DFT results

With HISS, we obtain for V5Au (Cmmm) an average DOS within approximately ±0.4 eV of the Fermi level of 0.558 states/eV per atom. With r²SCAN, we obtain for a neutral Cu-on-Au antisite in Pt2AuCu9 (P4/mmm) (48-atom cell) an average DOS within approximately ±0.4 eV of the Fermi level of 0.315 states/eV per atom. With SOGGA, we obtain for a neutral Cu vacancy (site 3 of 3) in Sr2Cu4Ga3Sn (P-4m2) (30-atom cell) an average DOS within approximately ±0.4 eV of the Fermi level of 0.475 states/eV per atom. With mBEEF, we obtain for substitutional In on the Al site (In_Al) in A15 Mo₃Al (Pm3̄n) (1 in every 8 substituted) an average DOS within approximately ±0.4 eV of the Fermi level of 0.450 states/eV per atom. Calculations on a neutral C vacancy in Nb2SC MAX phase (P63/mmc) (32-atom cell) with GGA-PBEsol yield an average DOS within approximately ±0.4 eV of the Fermi level of 0.425 states/eV per atom. With vdW-DF-cx, we obtain for Au substituting for Ge in In4GeS3 (Pmmn) (1 in 4) an average DOS within approximately ±0.4 eV of the Fermi level of 0.194 states/eV per atom. With WC, we obtain for a neutral O vacancy (V_O) (site 3 of 4) in Ba₃ZrTa₂O₉ (P4/mmm) (30-atom simulation cell) an average DOS within approximately ±0.4 eV of the Fermi level of 0.283 states/eV per atom. Calculations on a neutral Sc-on-Sn antisite (Sc_Sn) in YScSn (P4/nmm) (24-atom simulation cell) with BLYP yield an average DOS within approximately ±0.4 eV of the Fermi level of 1.153 states/eV per atom. Calculations on substitutional Ga on the Ni site (Ga_Ni) (11-fold site) in Ni₂Ge (P6₃/mmc) (1 in every 24 substituted) with r²SCAN yield an average DOS within approximately ±0.4 eV of the Fermi level of 0.524 states/eV per atom. With GGA-PBEsol, we obtain for a neutral Ga vacancy (4-fold site) in La2Ag4InGa3 (P-4m2) (30-atom cell) an average DOS within approximately ±0.4 eV of the Fermi level of 0.644 states/eV per atom. With r²SCAN+SOC, we obtain for ZrIr2Pd (P4/mmm) an average DOS within approximately ±0.4 eV of the Fermi level of 0.656 states/eV per atom. With r²SCAN+SOC, we obtain for substitutional Cl on the S site (Cl_S) (site 1 of 2) in Nb₂S (C2/m) (1 in every 12 substituted) an average DOS within approximately ±0.4 eV of the Fermi level of 0.543 states/eV per atom. Calculations on a neutral Nb vacancy (site 1 of 2) in Nb2WMoSe8 (P1) (24-atom cell) with r²SCAN+rVV10 (remark: doubtful: the cells may differ in a second way, such as a distortion that only some of them made, so their differences needn't come from the stated change) yield an average DOS within approximately ±0.4 eV of the Fermi level of 0.398 states/eV per atom. With DFT-LDA, we obtain for Ta₂W₂SSe₇ (P3m1) an average DOS within approximately ±0.4 eV of the Fermi level of 0.369 states/eV per atom. With r²SCAN+rVV10, we obtain for neutral interstitial Mo (Moᵢ) in Mo₂SnSe₆ (Cm) (27-atom simulation cell) (remark: doubtful: the average over energy may be far from the value at the Fermi level itself, and can even change the other way) an average DOS within approximately ±0.4 eV of the Fermi level of 0.195 states/eV per atom. With r²SCAN, we obtain for substitutional Ta on the Zr site (Ta_Zr) (8-fold site) in Zr₅NiSb₃ (P6₃/mcm) (1 in every 20 substituted) an average DOS within approximately ±0.4 eV of the Fermi level of 0.604 states/eV per atom.